First-principles data

Mo3Sb6As [I4/mmm, no. 139] | RPBE (remark: −0.30 eV on another face) | H adsorption energy (RPBE): 0.08 eV
Lu5Si3C [P6_3/mcm, no. 193], (21-31) surface plane | r²SCAN (remark: perhaps lowered by a distortion) | specific surface energy: 1.39 J m-2
Ba24Ir(BO3)8P7 [P3m1] | HSE | calculated bandgap energy: 1.86 eV
ordered MgTe0.2Se0.6S0.2 [R3m, no. 160], (01-12) surface plane | r²SCAN+rVV10 | specific surface energy: 0.69 J m-2
SrGe4O9 [P321, no. 150] | HSE | HSE06 minimum same-k energy spacing from the lowest conduction band to the next near the conduction band minimum (up to 5 eV): 1.74 eV
BiVO4 [Pbcn] | an optimally tuned hybrid (PBE-based, with a spin-orbit correction) | offset of the lowest direct gap above the band gap, calculated with the optimally tuned hybrid: 0.00 eV
Al3BC [P63cm] | r²SCAN | density: 2.86 g/cm3 | E_hull (compound itself excluded from the hull): -77 meV atom⁻¹ | cohesive energy per atom: 5.11 eV per atom
Th2Pd2Sn [P4/mbm] | DFT-LDA | E_form: -0.88 eV per atom
LiMgZnGaTe4 [I-4, no. 82], (103) surface plane | r²SCAN+rVV10 | specific surface energy: 0.50 J m-2
CaAlGeN3 [P21] | r²SCAN+rVV10 | magnetic moment per atom: 0.00 μ_B/atom
Li5AgO4 [Fddd, no. 70] | DD-r²SCANH with spin-orbit coupling | excess of the smallest direct bandgap over the fundamental bandgap at the DD-r2SCANH level: 0.11 eV
CsGaAs4 [Pnma, no. 62] | r²SCAN+rVV10 | bulk elastic modulus: 37 GPa
Mg2Ta2Ru3 [I4/mmm, no. 139] | r²SCAN | magnetic moment per atom: 0.00 μ_B/atom
manganese monoxide [P6_3/mmc, no. 194], (0001) surface plane, on: cation | r²SCAN+U | oxygen adatom adsorption energy Ead at a cationic metal or metalloid site: 1.90 eV
Mg3In2SnTe8 [P-4, no. 81] | r²SCAN+rVV10 | calculated bandgap energy: 0.74 eV
Hf6Pb4B3 [R-3m, no. 166] | r²SCAN | density: 12.28 g/cm3 | E_hull (compound itself excluded from the hull): 32 meV atom⁻¹ | cohesive energy per atom: 5.72 eV per atom | DOS at the Fermi level: 0.25 per eV per atom